At the ωB97M-V/SMD//B3LYP-D4 level, the aqueous cleavage of the Si-Si bond of SiF3-SiH(SiH3)2 (a cluster model of silicon) by OH⁻ (3 further explicit waters, etchant at 1 mol/L, associative path) (remark: this method missed its lab check) shows a gas-phase electronic part of the Gibbs energy barrier at 25 °C of 10.9 kJ/mol, a continuum solvation part of the Gibbs energy barrier at 25 °C of 45.8 kJ/mol, a zero-point part of the Gibbs energy barrier at 25 °C of -5.9 kJ/mol, a thermal enthalpy part of the Gibbs energy barrier at 25 °C of -2.5 kJ/mol and an entropic (-TΔS) part of the Gibbs energy barrier at 25 °C of 5.0 kJ/mol. At the ωB97M-V/SMD//B3LYP-D4 level, the H3PO4-assisted Si-O hydrolysis step in aqueous etching of SiO2 (modeled by the Si(OH)3-OSiH3 cluster) (3 further explicit waters, etchant at 1 mol/L, associative path) (remark: this method missed its lab check) shows a gas-phase electronic part of the Gibbs energy barrier at 25 °C of -44.5 kJ/mol, a continuum solvation part of the Gibbs energy barrier at 25 °C of 52.0 kJ/mol and a zero-point part of the Gibbs energy barrier at 25 °C of 12.8 kJ/mol. According to ωB97M-V/SMD//B3LYP-D4, the breaking of the Ga-P bond in a cluster model of GaP, Ga(OH)2(H2O)-PH2, on reaction with H3PO4 in the aqueous phase (2 further explicit waters, etchant at 1 mol/L, a path on which the metal first binds the new group) (remark: this method missed its lab check; the metal has fewer neighbors than in many solids, so may react far more easily than its film; the metal may hold too few waters; ωB97M-V's barriers on metals are below measured ones) has a gas-phase electronic part of the Gibbs energy barrier at 25 °C of 98.6 kJ/mol, a continuum solvation part of the Gibbs energy barrier at 25 °C of -20.3 kJ/mol, a zero-point part of the Gibbs energy barrier at 25 °C of -13.7 kJ/mol, a thermal enthalpy part of the Gibbs energy barrier at 25 °C of -2.0 kJ/mol and an entropic (-TΔS) part of the Gibbs energy barrier at 25 °C of 4.1 kJ/mol. At the ωB97M-V/SMD//B3LYP-D4 level, the breaking of the Y-O bond in a cluster model of Y2O3, YF2(H2O)-OY(OH)2(H2O), on reaction with HCl in the aqueous phase (3 further explicit waters, etchant at 1 mol/L, its parts already together, a path on which the metal first binds the new group) (remark: this method missed its lab check; the metal has fewer neighbors than in many solids, so may react far more easily than its film; the metal may hold too few waters; ωB97M-V's barriers on metals are below measured ones; forms with a further bridge, which can be much lower, were left out) shows a gas-phase electronic part of the Gibbs energy barrier at 25 °C of 52.3 kJ/mol, a zero-point part of the Gibbs energy barrier at 25 °C of -2.5 kJ/mol and an entropic (-TΔS) part of the Gibbs energy barrier at 25 °C of 7.9 kJ/mol. At the ωB97M-V/SMD//B3LYP-D4 level, the wet-etch scission of the Si-Si bond of the boron-doped silicon model cluster SiF3-SiH2BH3⁻ by OH⁻ (3 further explicit waters, etchant at 1 mol/L, associative path) (remark: this method missed its lab check; continuum solvation is poor at so high a charge) shows a gas-phase electronic part of the Gibbs energy barrier at 25 °C of 166.9 kJ/mol, a continuum solvation part of the Gibbs energy barrier at 25 °C of -25.2 kJ/mol, a zero-point part of the Gibbs energy barrier at 25 °C of -15.0 kJ/mol, a thermal enthalpy part of the Gibbs energy barrier at 25 °C of 0.6 kJ/mol and an entropic (-TΔS) part of the Gibbs energy barrier at 25 °C of -2.5 kJ/mol. At the ωB97M-V/SMD//B3LYP-D4 level, HF-induced cleavage of the In-O bond in the In(OH)2(H2O)-OZn(OH)(H2O)2 cluster model of an In, Ga, Zn or Sn oxide (e.g. IGZO or ITO), in aqueous solution (3 further explicit waters, etchant at 1 mol/L, a path on which the metal first binds the new group) (remark: this method missed its lab check; the metal has fewer neighbors than in many solids, so may react far more easily than its film; the metal may hold too few waters; ωB97M-V's barriers on metals are below measured ones; forms with a further bridge, which can be much lower, were left out) shows a gas-phase electronic part of the Gibbs energy barrier at 25 °C of 70.3 kJ/mol, a continuum solvation part of the Gibbs energy barrier at 25 °C of -34.4 kJ/mol, a zero-point part of the Gibbs energy barrier at 25 °C of -4.0 kJ/mol, a thermal enthalpy part of the Gibbs energy barrier at 25 °C of -1.7 kJ/mol and an entropic (-TΔS) part of the Gibbs energy barrier at 25 °C of 4.5 kJ/mol. At the ωB97M-V/SMD//B3LYP-D4 level, the aqueous cleavage of the Si-O bond of Si(OH)3-OSi(OH)2F (a cluster model of SiO2) by H3PO4 (3 further explicit waters, etchant at 1 mol/L, associative path) (remark: this method missed its lab check) shows a gas-phase electronic part of the Gibbs energy barrier at 25 °C of -44.2 kJ/mol, a continuum solvation part of the Gibbs energy barrier at 25 °C of 40.0 kJ/mol, a zero-point part of the Gibbs energy barrier at 25 °C of 10.0 kJ/mol, a thermal enthalpy part of the Gibbs energy barrier at 25 °C of -8.6 kJ/mol and an entropic (-TΔS) part of the Gibbs energy barrier at 25 °C of 74.7 kJ/mol. At the ωB97M-V/SMD//B3LYP-D4 level, the aqueous cleavage of the Si-N bond of Si(NH2)3-NHBH2 (a cluster model of SiBN) by HF (3 further explicit waters, etchant at 1 mol/L, associative path) (remark: this method missed its lab check; probably overstates the barrier, as another protonated group would leave first; ωB97M-V's Si-N barriers are far below those from measured etch rates) shows a gas-phase electronic part of the Gibbs energy barrier at 25 °C of 105.2 kJ/mol, a continuum solvation part of the Gibbs energy barrier at 25 °C of 1.2 kJ/mol, a zero-point part of the Gibbs energy barrier at 25 °C of -13.3 kJ/mol, a thermal enthalpy part of the Gibbs energy barrier at 25 °C of -0.5 kJ/mol and an entropic (-TΔS) part of the Gibbs energy barrier at 25 °C of 0.8 kJ/mol. At the ωB97M-V/SMD//B3LYP-D4 level, the cleavage of the Si–C bond in Si(OH)3-CH2Si(OH)3 (model cluster for SiC or SiCO) by aqueous HF2⁻ (3 further explicit waters, etchant at 1 mol/L, associative path) (remark: this method missed its lab check) shows a gas-phase electronic part of the Gibbs energy barrier at 25 °C of -38.1 kJ/mol, a continuum solvation part of the Gibbs energy barrier at 25 °C of 96.3 kJ/mol, a zero-point part of the Gibbs energy barrier at 25 °C of 14.4 kJ/mol, a thermal enthalpy part of the Gibbs energy barrier at 25 °C of -7.8 kJ/mol and an entropic (-TΔS) part of the Gibbs energy barrier at 25 °C of 73.0 kJ/mol. According to ωB97M-V/SMD//B3LYP-D4, aqueous-phase silicon–nitrogen bond hydrolysis assisted by NH3 in silicon nitride modeled as the Si(NHSiH3)(NH2)2-NHSiH3 cluster (3 further explicit waters, etchant at 1 mol/L, associative path) (remark: this method missed its lab check; ωB97M-V's Si-N barriers are far below those from measured etch rates) has a gas-phase electronic part of the Gibbs energy barrier at 25 °C of 3.9 kJ/mol, a continuum solvation part of the Gibbs energy barrier at 25 °C of -1.3 kJ/mol, a zero-point part of the Gibbs energy barrier at 25 °C of 7.8 kJ/mol, a thermal enthalpy part of the Gibbs energy barrier at 25 °C of -4.6 kJ/mol and an entropic (-TΔS) part of the Gibbs energy barrier at 25 °C of 64.0 kJ/mol. At the ωB97M-V/SMD//B3LYP-D4 level, the two-HF pathway for Si–N cleavage of the silicon nitride model cluster Si(NH2)F2-NHSiH3 in water (3 further explicit waters, etchant at 1 mol/L, its parts already together, associative path) (remark: this method missed its lab check; probably overstates the barrier, as another protonated group would leave first; rough, as its top isn't a saddle; ωB97M-V's Si-N barriers are far below those from measured etch rates) shows a gas-phase electronic part of the Gibbs energy barrier at 25 °C of 54.3 kJ/mol, a continuum solvation part of the Gibbs energy barrier at 25 °C of 12.6 kJ/mol, a zero-point part of the Gibbs energy barrier at 25 °C of -11.3 kJ/mol, a thermal enthalpy part of the Gibbs energy barrier at 25 °C of 3.0 kJ/mol and an entropic (-TΔS) part of the Gibbs energy barrier at 25 °C of -7.6 kJ/mol. At the ωB97M-V/SMD//B3LYP-D4 level, the aqueous cleavage of the Si-Si bond of SiF3-SiH2BH3⁻ (a cluster model of boron-doped silicon) by F⁻ (3 further explicit waters, etchant at 1 mol/L, associative path) (remark: this method missed its lab check; continuum solvation is poor at so high a charge; a lower path may exist) shows a gas-phase electronic part of the Gibbs energy barrier at 25 °C of 315.3 kJ/mol, a continuum solvation part of the Gibbs energy barrier at 25 °C of -254.6 kJ/mol, a zero-point part of the Gibbs energy barrier at 25 °C of 4.9 kJ/mol, a thermal enthalpy part of the Gibbs energy barrier at 25 °C of -7.4 kJ/mol and an entropic (-TΔS) part of the Gibbs energy barrier at 25 °C of 73.4 kJ/mol. According to ωB97M-V/SMD//B3LYP-D4, the aqueous cleavage of the Si-Si bond of Si(OH)F-Si on an edge of a ten-atom cage cut from silicon and capped with H, as on a (100) face (a cluster model of silicon) by HF with H3O⁺ (3 further explicit waters, etchant at 1 mol/L, its parts already together, associative path) (remark: this method missed its lab check) has a gas-phase electronic part of the Gibbs energy barrier at 25 °C of 107.1 kJ/mol, a continuum solvation part of the Gibbs energy barrier at 25 °C of -92.8 kJ/mol, a zero-point part of the Gibbs energy barrier at 25 °C of 13.1 kJ/mol, a thermal enthalpy part of the Gibbs energy barrier at 25 °C of 1.3 kJ/mol and an entropic (-TΔS) part of the Gibbs energy barrier at 25 °C of 53.1 kJ/mol. According to ωB97M-V/SMD//B3LYP-D4, aqueous-phase scission of the aluminum–oxygen bond in AlF2(H2O)-OAl(OH)2(H2O) (a molecular model for Al2O3) by the OH⁻ ion (3 further explicit waters, etchant at 1 mol/L, hydrolysis) (remark: this method missed its lab check; the metal has fewer neighbors than in many solids, so may react far more easily than its film; the metal may hold too few waters; ωB97M-V's barriers on metals are below measured ones; forms with a further bridge, which can be much lower, were left out) has a gas-phase electronic part of the Gibbs energy barrier at 25 °C of -3.0 kJ/mol, a continuum solvation part of the Gibbs energy barrier at 25 °C of 37.7 kJ/mol, a zero-point part of the Gibbs energy barrier at 25 °C of -7.7 kJ/mol, a thermal enthalpy part of the Gibbs energy barrier at 25 °C of 0.7 kJ/mol and an entropic (-TΔS) part of the Gibbs energy barrier at 25 °C of -4.3 kJ/mol. According to ωB97M-V/SMD//B3LYP-D4, neutral Si–O bond hydrolysis in Si(OSiH3)(OH)2–OH (SiO2 cluster model) in water (3 further explicit waters, in pure water, associative path) (remark: this method missed its lab check) has a gas-phase electronic part of the Gibbs energy barrier at 25 °C of 5.3 kJ/mol, a continuum solvation part of the Gibbs energy barrier at 25 °C of 10.2 kJ/mol, a zero-point part of the Gibbs energy barrier at 25 °C of 17.0 kJ/mol, a thermal enthalpy part of the Gibbs energy barrier at 25 °C of -6.8 kJ/mol and an entropic (-TΔS) part of the Gibbs energy barrier at 25 °C of 59.2 kJ/mol. At the ωB97M-V/SMD//B3LYP-D4 level, the aqueous cleavage of the Si-N bond of Si(NHSiH3)2(NH2)-NHSiH3 (a cluster model of silicon nitride) by the HO2⁻ anion with its O-O bond intact (3 further explicit waters, etchant at 1 mol/L, associative path) (remark: this method missed its lab check; ωB97M-V's Si-N barriers are far below those from measured etch rates) shows a gas-phase electronic part of the Gibbs energy barrier at 25 °C of -84.8 kJ/mol, a continuum solvation part of the Gibbs energy barrier at 25 °C of 67.3 kJ/mol, a zero-point part of the Gibbs energy barrier at 25 °C of 9.4 kJ/mol, a thermal enthalpy part of the Gibbs energy barrier at 25 °C of -5.4 kJ/mol and an entropic (-TΔS) part of the Gibbs energy barrier at 25 °C of 66.9 kJ/mol. According to ωB97M-V/SMD//B3LYP-D4, the aqueous oxidation of the Si-Si bond of SiH-Si at a corner of a ten-atom cage cut from silicon and capped with H, as on a (111) face (a cluster model of silicon) by H2O2 with F⁻ (3 further explicit waters, etchant at 1 mol/L, its parts already together, multistep oxidation) (remark: this method missed its lab check) has a gas-phase electronic part of the Gibbs energy barrier at 25 °C of -45.9 kJ/mol, a continuum solvation part of the Gibbs energy barrier at 25 °C of 98.2 kJ/mol, a zero-point part of the Gibbs energy barrier at 25 °C of -3.3 kJ/mol, a thermal enthalpy part of the Gibbs energy barrier at 25 °C of 1.5 kJ/mol and an entropic (-TΔS) part of the Gibbs energy barrier at 25 °C of 52.5 kJ/mol. According to ωB97M-V/SMD//B3LYP-D4, the aqueous cleavage of the Si-O bond of Si(OH)2-O in the ring Si(OH)2O(SiH2O)4 (a cluster model of SiO2) by H2PO4⁻ (3 further explicit waters, etchant at 1 mol/L, associative path) (remark: this method missed its lab check) has a gas-phase electronic part of the Gibbs energy barrier at 25 °C of -138.1 kJ/mol, a continuum solvation part of the Gibbs energy barrier at 25 °C of 120.8 kJ/mol, a zero-point part of the Gibbs energy barrier at 25 °C of 3.3 kJ/mol, a thermal enthalpy part of the Gibbs energy barrier at 25 °C of -3.2 kJ/mol and an entropic (-TΔS) part of the Gibbs energy barrier at 25 °C of 66.9 kJ/mol. At the ωB97M-V/SMD//B3LYP-D4 level, H3O⁺-assisted hydrolysis of GeH(SiH3)(OH)–SiH3 (a cluster mimicking SiGe) at the Ge–Si bond in water (3 further explicit waters, etchant at 1 mol/L, direct path with no adduct) (remark: this method missed its lab check; a structure keeps a stray imaginary mode; probably too high, as the hydronium must stay beside the bond; ωB97M-V's barriers for Ge and SiGe are far above those from measured etch rates) shows a gas-phase electronic part of the Gibbs energy barrier at 25 °C of 163.2 kJ/mol, a continuum solvation part of the Gibbs energy barrier at 25 °C of -27.6 kJ/mol, a zero-point part of the Gibbs energy barrier at 25 °C of -5.0 kJ/mol, a thermal enthalpy part of the Gibbs energy barrier at 25 °C of -2.1 kJ/mol and an entropic (-TΔS) part of the Gibbs energy barrier at 25 °C of 56.1 kJ/mol. According to ωB97M-V/SMD//B3LYP-D4, the aqueous cleavage of the Si-C bond of SiF3-CH2SiH3 (a cluster model of SiC or SiCO) by water (helped by ethylenediamine) (3 further explicit waters, etchant at 1 mol/L, associative path) (remark: this method missed its lab check) has a gas-phase electronic part of the Gibbs energy barrier at 25 °C of 269.6 kJ/mol, a continuum solvation part of the Gibbs energy barrier at 25 °C of -133.0 kJ/mol, a zero-point part of the Gibbs energy barrier at 25 °C of -5.5 kJ/mol, a thermal enthalpy part of the Gibbs energy barrier at 25 °C of -2.8 kJ/mol and an entropic (-TΔS) part of the Gibbs energy barrier at 25 °C of 6.2 kJ/mol. According to ωB97M-V/SMD//B3LYP-D4, aqueous HF2⁻ cleavage of the Si-Sb bond of the SiF3-SbH2 cluster, a model of antimony-doped silicon (3 further explicit waters, etchant at 1 mol/L, associative path) (remark: this method missed its lab check) has a gas-phase electronic part of the Gibbs energy barrier at 25 °C of -84.1 kJ/mol, a continuum solvation part of the Gibbs energy barrier at 25 °C of 50.4 kJ/mol, a zero-point part of the Gibbs energy barrier at 25 °C of 8.4 kJ/mol, a thermal enthalpy part of the Gibbs energy barrier at 25 °C of 2.9 kJ/mol and an entropic (-TΔS) part of the Gibbs energy barrier at 25 °C of 47.9 kJ/mol. According to ωB97M-V/SMD//B3LYP-D4, the aqueous cleavage of the W-O bond of WO2(OH)-OWO2OH (a cluster model of WO3) by H3PO4 (6 further explicit waters, etchant at 1 mol/L, a path on which the metal first binds the new group) (remark: this method missed its lab check; the vibrations don't confirm a saddle; the metal has fewer neighbors than in many solids, so may react far more easily than its film; the metal may hold too few waters; ωB97M-V's barriers on metals are below measured ones; forms with a further bridge, which can be much lower, were left out) has a gas-phase electronic part of the Gibbs energy barrier at 25 °C of 138.7 kJ/mol, a continuum solvation part of the Gibbs energy barrier at 25 °C of -100.6 kJ/mol, a zero-point part of the Gibbs energy barrier at 25 °C of -0.5 kJ/mol, a thermal enthalpy part of the Gibbs energy barrier at 25 °C of -2.0 kJ/mol and an entropic (-TΔS) part of the Gibbs energy barrier at 25 °C of 3.5 kJ/mol. At the ωB97M-V/SMD//B3LYP-D4 level, neutral Si–O bond hydrolysis in Si(OH)2F–OSi(OH)3 (SiO2 cluster model) in water (2 further explicit waters, in pure water, associative path) (remark: this method missed its lab check) shows a gas-phase electronic part of the Gibbs energy barrier at 25 °C of -43.2 kJ/mol, a continuum solvation part of the Gibbs energy barrier at 25 °C of 25.1 kJ/mol, a zero-point part of the Gibbs energy barrier at 25 °C of 21.6 kJ/mol, a thermal enthalpy part of the Gibbs energy barrier at 25 °C of -9.5 kJ/mol and an entropic (-TΔS) part of the Gibbs energy barrier at 25 °C of 64.9 kJ/mol. According to ωB97M-V/SMD//B3LYP-D4, the aqueous cleavage of the Ge-O bond of Ge(OH)-OGeOH (a cluster model of GeO) by F⁻ (3 further explicit waters, etchant at 1 mol/L, associative path) (remark: this method missed its lab check; counts from a minimum that may not be reached) has a gas-phase electronic part of the Gibbs energy barrier at 25 °C of 155.2 kJ/mol, a continuum solvation part of the Gibbs energy barrier at 25 °C of -88.3 kJ/mol, a zero-point part of the Gibbs energy barrier at 25 °C of -4.3 kJ/mol, a thermal enthalpy part of the Gibbs energy barrier at 25 °C of -1.9 kJ/mol and an entropic (-TΔS) part of the Gibbs energy barrier at 25 °C of 2.1 kJ/mol.